Simulation summary

NiNbO4 (space group I41md, #109) / r2SCAN+U / principal EFG component V_zz at the Ni site -3.32 ×10²¹ V/m² / EFG asymmetry parameter η at the Ni site 0.38 / absolute value of the nuclear quadrupole coupling constant of nickel 13.0 MHz / maximum nickel nuclear quadrupole resonance (NQR) frequency 6.65 MHz / principal EFG component V_zz at the Nb site -8.99 ×10²¹ V/m² / EFG asymmetry parameter η at the Nb site 0.25
ScAuAl4Ge2 (space group R-3m, #166) / r²SCAN / principal EFG component V_zz at the Sc site 0.06 ×10²¹ V/m² / EFG asymmetry parameter η at the Sc site 0.00 / absolute value of the nuclear quadrupole coupling constant of scandium 0.330 MHz / maximum scandium nuclear quadrupole resonance (NQR) frequency 0.071 MHz / principal EFG component V_zz at the Ge site -1.93 ×10²¹ V/m² / EFG asymmetry parameter η at the Ge site 0.00
ordered Hf0.75Ti0.25O2 (space group I-42m, #121) / r²SCAN / principal EFG component V_zz at the Ti site 4.76 ×10²¹ V/m² / EFG asymmetry parameter η at the Ti site 0.00 / absolute value of the nuclear quadrupole coupling constant of titanium 28.5 MHz / maximum titanium nuclear quadrupole resonance (NQR) frequency 6.10 MHz
Ag13Al2 (space group P-1, #2) / r²SCAN / principal EFG component V_zz at the Al site -0.37 ×10²¹ V/m² / EFG asymmetry parameter η at the Al site 0.68 / absolute value of the nuclear quadrupole coupling constant of aluminum 1.31 MHz / maximum aluminum nuclear quadrupole resonance (NQR) frequency 0.366 MHz